Computed values

Ga-substituted wurtzite Al0.67Sc0.33N (8.33% cation-site substitution), (0001) thin film under -3% biaxial strain, one quasirandom Al28Sc16Ga4N48 supercell, monodomain state; DFT (LDA) (remark: not checked against measurements); e33 piezoelectric coefficient: 1.58 C/m²; e31 piezoelectric coefficient: -0.80 C/m²; e15 piezoelectric coefficient: -0.50 C/m²; substrate-clamped piezoelectric coefficient (e31,f): -1.62 C/m²